{"compound": "tetragonal SrTiO3", "system": "Ta dopant on a Ti site, charge +1, atom: Sr with 12 O at 2.65 to 2.89 Å, 3.4 Å from the defect", "method": "r2SCAN ΔSCF", "remark": "such values missed their lab check, which had only other elements", "core-level Sr 3d binding-energy shift (relative to the perfect crystal) [eV]": 0.05, "initial-state part of the Sr 3d shift (relative to the perfect crystal) [eV]": 0.04, "final-state (screening) part of the Sr 3d shift (relative to the perfect crystal) [eV]": 0.01}
{"compound": "ordered Hf0.5Zr0.5O2", "space_group": "Pc", "system": "C dopant on an O site neighboring a Sr dopant on a Hf site, polar orthorhombic phase, Hf and Zr in alternate (001) planes, charge 0, on the O site with 2 Zr at 2.04 to 2.16 Å and 1 Hf at 2.13 Å, atom: Sr with 7 O at 2.26 to 2.87 Å, part of the defect", "method": "HSE06 ΔSCF on r2SCAN geometries", "remark": "such values missed their lab check, which had only other elements", "core-level Sr 3d binding-energy shift (relative to Sr on Hf's site at charge -2) [eV]": 0.70}
{"compound": "monoclinic HfO2", "space_group": "P2_1/c", "system": "C dopant on an O site neighboring a Sr dopant on a Hf site, charge -2, on the O site with 3 Hf at 2.04 to 2.14 Å, atom: Sr with 6 O at 2.28 to 2.65 Å and 1 C at 2.63 Å, part of the defect", "method": "HSE06 ΔSCF on r2SCAN geometries", "remark": "such values missed their lab check, which had only other elements", "core-level Sr 3d binding-energy shift (relative to Sr on Hf's site at charge -2) [eV]": 0.84}